Simulation summary

Nb$_2$AsP (Cm) by PET-OMat-S (machine-learned potential) -> lowest optical-branch frequency at the BZ center (negative for an imaginary mode) 113.8 cm^-1